DFT results

ordered InSe0.75S0.25 (P3m1, no. 156) was studied in PBEsol+D3 (remark: doubtful: the gap is so narrow that the bands may be inverted), where its hole effective mass (harmonic mean over directions) equals 0.105 m_e.

Sb2Se3 (Pnma) (+2.25% biaxial strain in the (100) plane) was studied in r2SCAN+D3(BJ), where its hole effective mass (harmonic mean over directions) equals 0.478 m_e.

YSi2NbO8 (I-4) was studied in mBJ, where its hole effective mass (harmonic mean over directions) equals 1.843 m_e.

Within DFT (PBEsol), Cr1 N3 Sr2 (P-1, no. 2) (at a pressure of 12 GPa) (remark: doubtful) is found to have a hole effective mass (harmonic mean over directions) of 2.302 m_e.

Within DFT (PBEsol), Ge2 O8 Si1 Sn1 (Imm2, no. 44) is found to have a hole effective mass (harmonic mean over directions) of 1.352 m_e, a G_Hill of 128.1 GPa, a Young's modulus (Voigt–Reuss–Hill average) of 323.7 GPa, a maximum zone-centre phonon frequency ω_max of the modelled cell of 835.1 cm-1 and an energy per atom referenced to the Cmmm atomic arrangement of 7.128 meV/atom.

Within DFT (PBE), Ga2 N3 Y1 (Immm, no. 71) (remark: doubtful) is found to have a hole effective mass (harmonic mean over directions) of 0.299 m_e.

Within vdW-DF-C09, Ba2BiTaO6 (Pmm2) (remark: doubtful) is found to have a hole effective mass (harmonic mean over directions) of 1.032 m_e.

Within PBE+D3(BJ), Cl4 Cu1 Y1 (P2/m, no. 10) (remark: doubtful) is found to have a hole effective mass (harmonic mean over directions) of 2.739 m_e.

Ba1 Hf1 La2 O6 (R32, no. 155) was studied in DFT (PBEsol) (remark: doubtful), where its hole effective mass (harmonic mean over directions) equals 3.305 m_e.

ordered Ga0.75In0.25N (Cm, no. 8) was studied in r2SCAN meta-GGA, where its hole effective mass (harmonic mean over directions) equals 0.390 m_e.

Within DFT (PBE), CsPbBrCl2 perovskite (P4/mmm, no. 123) is found to have a hole effective mass (harmonic mean over directions) of 0.200 m_e.

Within DFT (PBEsol), Nb1 O6 Pb2 Sc1 (Amm2, no. 38) (under uniaxial strain of +1.5% in the [100] direction) is found to have a hole effective mass (harmonic mean over directions) of 0.588 m_e, an E_strain of 1.542 meV/atom and a uniaxial stress σ (positive in tension) of 2.572 GPa.

Within DFT (PBEsol), Cu2 Ga1 O4 Y1 (P-3m1, no. 164) (remark: doubtful) is found to have a hole effective mass (harmonic mean over directions) of 3.802 m_e.

gamma-GaSe (ε_biax = -2% in the (0001) plane) was studied in r2SCAN+D3(BJ), where its hole effective mass (harmonic mean over directions) equals 0.349 m_e, its E_strain equals 8.436 meV/atom and its mean in-plane normal stress in the tension-positive convention equals -2.763 GPa. When GaSe (phase not stated) is measured, the hole mass is 0.5 m_e (density-of-states, approximate value, p-type, Hall constant).

Within vdW-DF-cx, Al2 F8 K1 Tl1 (Cmmm, no. 65) is found to have a hole effective mass (harmonic mean over directions) of 1.465 m_e.

Ga4 I7 (R-3m, no. 166) (cell parameters taken from Ga4Br7) was studied in DFT-LDA, where its hole effective mass (harmonic mean over directions) equals 0.694 m_e.

As1 B4 P1 Sb2 (Pm, no. 6) was studied in DFT-LDA, where its hole effective mass (harmonic mean over directions) equals 0.255 m_e.

In2 N7 Sc5 (I4/mmm, no. 139) was studied in RPBE (remark: doubtful: the gap is so narrow that the bands may be inverted), where its hole effective mass (harmonic mean over directions) equals 0.377 m_e.

Ba1 Hf2 O6 Sr1 (P4/mmm, no. 123) was studied in DFT (PBE) (remark: doubtful), where its hole effective mass (harmonic mean over directions) equals 1.176 m_e.

Within RPBE, ScAlO3 (C2/m) (remark: doubtful) is found to have a hole effective mass (harmonic mean over directions) of 2.401 m_e.

Within rVV10, Ge3 Mg1 O6 Zn2 (P3m1, no. 156) (remark: doubtful) is found to have a hole effective mass (harmonic mean over directions) of 0.955 m_e.

ordered Ga0.8Al0.2As (I-4, no. 82) was studied in DFT (PBE), where its hole effective mass (harmonic mean over directions) equals 0.109 m_e.

ordered Ga0.75Al0.25As (Amm2, no. 38) (under uniaxial strain of -4.5% in the [001] direction) was studied in DFT (PBE), where its hole effective mass (harmonic mean over directions) equals 0.069 m_e, its E_strain equals 10.79 meV/atom and its uniaxial stress σ (positive in tension) equals -3.030 GPa.

Within r2SCAN meta-GGA, YScAlInN4 (Cm) (+2.4% uniaxial strain along [001], other dimensions held) (remark: doubtful) is found to have a hole effective mass (harmonic mean over directions) of 0.543 m_e.

In2GaAlN4 (Cm) (+1.5% uniaxial strain along [100]) was studied in AM05, where its hole effective mass (harmonic mean over directions) equals 0.233 m_e, its E_strain equals 2.359 meV/atom and its uniaxial stress σ (positive in tension) equals 3.982 GPa.

Within DFT (PBEsol), ordered GaSe0.25S0.75 (P3m1, no. 156) is found to have a hole effective mass (harmonic mean over directions) of 0.342 m_e.

Within DFT (PBE), ordered Mg0.5Zn0.5O (R-3m, no. 166) (ε_biax = -2% in the (0001) plane) is found to have a hole effective mass (harmonic mean over directions) of 1.138 m_e, an E_strain of 9.023 meV/atom and a mean in-plane normal stress in the tension-positive convention of -7.220 GPa.

Al1 Cd1 S7 Y3 (P6_3, no. 173) was studied in DFT (PBEsol) (remark: doubtful), where its hole effective mass (harmonic mean over directions) equals 0.873 m_e.

Within DFT (PBEsol), Sr3SiSe (P3m1) (at 2 GPa) (remark: doubtful) is found to have a hole effective mass (harmonic mean over directions) of 0.354 m_e.

Hf2 K1 La1 O6 (Fm-3m, no. 225) was studied in DFT (PBE) (remark: doubtful), where its hole effective mass (harmonic mean over directions) equals 1.447 m_e.

Within LAK, HfZrO4 (Pmmm) is found to have a hole effective mass (harmonic mean over directions) of 1.957 m_e.

Within DFT (PBE), Cl3 Cs1 Tl1 (Fm-3m, no. 225) (ε_biax = -3% in the (001) plane) is found to have a hole effective mass (harmonic mean over directions) of 0.509 m_e.